Computed values

## the gas-phase dissociative electron attachment e⁻ + InMeF2 → InMeF⁻ + F
r2SCAN-D4//ωB97X-D3(BJ) results
remark: not checked against measurements
thermodynamic energy threshold E_thr at 0 K: 2.91 eV

## gas-phase dissociative electron attachment e⁻ + MgH(NHMe) → MgH + NHMe⁻
ωB97M-V//ωB97X-D3(BJ) results
remark: not checked against measurements
thermodynamic energy threshold E_thr at 0 K: 2.86 eV

## gas-phase dissociative electron attachment e⁻ + LaMe → La⁻ + CH3
B2GP-PLYP-D3(BJ)//ωB97X-D3(BJ) results
remark: not checked against measurements; an atom's spin-orbit lowering may be too small
thermodynamic energy threshold E_thr at 0 K: 2.37 eV

## gas-phase ion-pair formation e⁻ + BMe2I → BMeI⁺ + CH3⁻ + e⁻
PBE0-D3(BJ)//ωB97X-D3(BJ) results
remark: not checked against measurements
thermodynamic energy threshold E_thr at 0 K: 10.99 eV